Calculated properties

monoclinic Ag3Cu2InSn2 in Pm, point defect Cd_{Ag} (next to 2 Ag, 4 Cu, 2 In and 3 Sn), substitution level 1/12; r2SCAN+D3(BJ)-ATM+SOC (remark: doubtful: it includes the strain energy of another functional's geometry); substitution energy 0.12 eV
triclinic Cu3Nb2O8 in P-1, point defect Ti_{Nb}, substitution level 1/4; r2SCAN+D3(BJ) (remark: not the ground state; doubtful: it includes the strain energy of another functional's geometry); substitution energy 0.48 eV
triclinic SiO2 in P1, point defect Pd_{Si} (site 2 of 4), substitution level 1/8; optB88-vdW; substitution energy 9.43 eV
trigonal GeBi4Se7 in P-3m1, point defect Br_{Se} (site 1 of 4), substitution level 1/21; PET-OMat-S (machine-learned potential) (remark: doubtful: it includes the strain energy of another functional's geometry); substitution energy -0.24 eV
ZrGe in Pnma, Hf substituting for Zr, 1 in 16; LDA (remark: doubtful: it includes the strain energy of another functional's geometry); substitution energy 0.35 eV
tetragonal Ni2AuZn in P4/mmm, point defect Hg_{Zn}, substitution level 1/8; r2SCAN (remark: doubtful); substitution energy 1.28 eV
tetragonal CdHg3Se4 in I-42m, point defect Zn_{Cd}, substitution level 1/4; r2SCAN; substitution energy -0.08 eV
monoclinic ZrTe3 in P2_1/m, point defect I_{Te} (site 1 of 3), substitution level 1/24; r2SCAN+D3(BJ); substitution energy -0.35 eV
Ti5Ge in C2/m, Ta substituting for Ti (site 1 of 3), 1 in 30; r2SCAN; substitution energy 0.54 eV
rhombohedral CsK2Au3Sb2 in R-3m, point defect Ba_{Cs}, substitution level 1/4; PBEsol (remark: doubtful); substitution energy -0.27 eV
triclinic Ca5Pd2 in P-1, point defect Zr_{Ca} (4-fold site), substitution level 1/20; r2SCAN; substitution energy 0.83 eV
orthorhombic TaNbCo in Fmmm, point defect Zn_{Co}, substitution level 1/12; r2SCAN+rVV10; substitution energy 0.78 eV
rhombohedral Ga6Al2NP7 in R3m, point defect S_{P} (site 3 of 7), substitution level 1/21; LDA (remark: doubtful: it includes the strain energy of another functional's geometry); substitution energy -0.08 eV
defect chalcopyrite MnGa2Se4, point defect Cr_{Mn}, substitution level 1/5; vdW-DF-cx (remark: doubtful: it includes the strain energy of another functional's geometry); substitution energy 0.89 eV
tetragonal SrMg4Y3 in P4/mmm, point defect Ag_{Mg}, substitution level 1/16; PBEsol; substitution energy -0.34 eV
tetragonal Ga8PAs7 in I-42m, point defect Ge_{Ga} (next to 3 As and 1 P), substitution level 1/16; HSE06 (remark: doubtful); substitution energy 1.81 eV